DFT results

At the HSE level, Ag at an interstitial site (Ag_i) in cubic boron nitride in #216 (remark: a lower state may be missing; not converged with the cell's size; less sure for a partly filled d or f shell; the host's gap may be too narrow; the guest may have taken a host atom's site; this method missed its lab check) shows a (2+/+) defect level above the top of the valence band of 0.90 eV, a (2+/+) defect level below the bottom of the conduction band of 4.89 eV, a (+/-) defect level above the top of the valence band of 2.93 eV and a (+/-) defect level below the bottom of the conduction band of 2.86 eV. According to DD-RSH-CAM, a Ta dopant on a Si site (Ta_Si) in orthorhombic silicon carbodiimide nitride in #41 (remark: spin-orbit coupling matters here, and is left out; less sure for a partly filled d or f shell; this method missed its lab check) has a (+/0) defect level above the top of the valence band of 4.04 eV and a (+/0) defect level below the bottom of the conduction band of 3.42 eV. According to r²SCAN, the vacancy-Ge pair (Vac_Si–Ge_Si) in 4H-carborundum (Si(k) and Si(k) sites, total magnetization 2 μ_B (q = -2) and 1 μ_B (q = -3)) (remark: the spin is unsure; the pair isn't bound at some charges; this method missed its lab check) has a (2-/3-) defect level above the top of the valence band of 2.37 eV and a (2-/3-) defect level below the bottom of the conduction band of 0.24 eV. At the DD-r2SCAN level, the vacancy-C pair (Vac_O–C_O) in baddeleyite-type hafnium(IV) oxide (O sites: CN = 4 to Hf, d_avg = 2.20 Å, and CN = 3 to Hf, d_avg = 2.08 Å, M = 1 μB (q = +1), 0 μB (q = 0)) (remark: one charge is never the lowest (negative U)) shows a (+/0) defect level above the top of the valence band of 2.84 eV and a (+/0) defect level below the bottom of the conduction band of 3.74 eV. At the DD-r2SCAN level, an In interstitial (In_i) in indium monophosphide (total magnetic moment 1 μB for q = +2 and 0 μB for q = +1) shows a (2+/+) defect level above the top of the valence band of 0.89 eV and a (2+/+) defect level below the bottom of the conduction band of 0.59 eV. According to r2SCAN+rVV10 with spin–orbit coupling, Ga on Mo's site in free-standing monolayer 2H-MoSe2 (remark: such values missed their lab check) has a (-/2-) defect level above the top of the valence band of 1.63 eV, a (-/2-) defect level below the bottom of the conduction band of -0.16 eV and a vacuum-referenced (-1/-2) charge transition level of -3.85 eV. At the DD-RSH-CAM level, an As dopant on an Al site (As_Al) in cubic ordered Ga0.25Al0.75P in #215 (atomically ordered alloy) shows a (2+/+) defect level above the top of the valence band of 1.13 eV, a (2+/+) defect level below the bottom of the conduction band of 1.33 eV, a (+/0) defect level above the top of the valence band of 1.57 eV and a (+/0) defect level below the bottom of the conduction band of 0.89 eV. At the HSE level, a Re dopant on a Ge site (Re_Ge) in cristobalite-like germanium(IV) selenide in #122 (remark: spin-orbit coupling matters here, and is left out; less sure for a partly filled d or f shell; a charge may not be stable; the host's gap may be too narrow) shows a (2-/3-) defect level above the top of the valence band of 2.42 eV and a (2-/3-) defect level below the bottom of the conduction band of 0.02 eV.